Simulation summary

C17H22B10 (P-1, triclinic), at 1.5 GPa
functional: DD-RSH-CAM
calculated smallest direct gap: 3.619 eV